Computed values

According to GGA-PBEsol, AsIn5P2Sb2 [No. 160] has a bulk modulus of 52 GPa.

At the PET-OMAD-S (machine-learned potential) level, Cu2LaSi2 [No. 69] shows a bulk modulus of 106 GPa.

According to HSE, CaRuSi2 [No. 123] has a bulk modulus of 122 GPa.

According to HSE, MgPdPtSi [No. 216] has a bulk modulus of 161 GPa.

According to GGA-PBEsol, Hf3NbRh2 [P4/mmm] has a bulk modulus of 173 GPa.

At the PET-OMAD-S (machine-learned potential) level, BiO3Sc [No. 161] shows a bulk modulus of 104 GPa.

According to GGA-PBEsol, AgIn3Sr2 [No. 8] has a bulk modulus of 44 GPa.

At the GGA-PBEsol level, BiF6InV [No. 143] shows a bulk modulus of 16 GPa.

At the PET-MAD-S 1.6 (machine-learned potential) level, Al4AsIn2PSb4 [No. 8] shows a bulk modulus of 54 GPa.

According to GFN1-xTB (tight binding), C6Si5Zr [No. 146] has a bulk modulus of 184 GPa.

According to GGA-PBEsol, Al4NbZr [No. 216] has a bulk modulus of 133 GPa.

According to GGA-PBEsol, Rb4HI3 [Pm-3m] has a bulk modulus of 11 GPa.

According to HSEsol, NiP4Pt3Ru4 [No. 215] has a bulk modulus of 281 GPa.

At the PET-MAD-S 1.6 (machine-learned potential) level, O6Ra2SeZn [No. 225] (remark: doubtful: the cell is unstable against strain in DFT) shows a bulk modulus of 137 GPa.

At the PET-OMat-S (machine-learned potential) level, CaCo2Ge2Y [No. 164] (remark: doubtful: it relaxed to a cell whose proportions differ from the given one's by over 8%) shows a bulk modulus of 81 GPa.

According to GGA-PBEsol, CdMg2O4Zn [No. 115] has a bulk modulus of 123 GPa.

At the HSE03 level, Cd3HgSSe2Te [No. 8] shows a bulk modulus of 48 GPa.

At the GGA-PBEsol level, NiPtY [No. 74] shows a bulk modulus of 160 GPa.

At the r²SCAN level, Al2As3In [No. 119] shows a bulk modulus of 70 GPa.

According to rVV10, H3I3S3TiZr2 [No. 8] has a bulk modulus of 46 GPa.

At the MACE-MPA-0 (machine-learned potential) level, Au2Ba4OS7Sr [No. 8] shows a bulk modulus of 37 GPa.

At the GGA-PBEsol level, AsBiIn2 [No. 122] shows a bulk modulus of 44 GPa.

According to PET-OMat-S (machine-learned potential), InNbTi2 [No. 225] has a bulk modulus of 121 GPa.

According to r²SCAN, Sn3Ge3Se3STe2 [Cm] has a bulk modulus of 31 GPa.

According to GGA-PBEsol, BeOsPb [I4mm] has a bulk modulus of 135 GPa.

According to PET-OMAD-S (machine-learned potential), Ge2RuV5 [No. 115] has a bulk modulus of 194 GPa.

According to MACE-MPA-0 (machine-learned potential), Ca2SSe2Zn [No. 36] has a bulk modulus of 42 GPa.

At the GGA-PBEsol level, Cd5ZnSe3Te3 [P3m1] shows a bulk modulus of 47 GPa.

According to PET-OMAD-S (machine-learned potential), ScTiZn [No. 129] has a bulk modulus of 81 GPa.

According to GGA-PBEsol, HgCd4STe4 [R3m] has a bulk modulus of 44 GPa.

According to GGA-PBEsol, AlBTaTi2 [No. 123] has a bulk modulus of 157 GPa.

At the PET-OMAD-S (machine-learned potential) level, CdPt4 [No. 166] shows a bulk modulus of 218 GPa.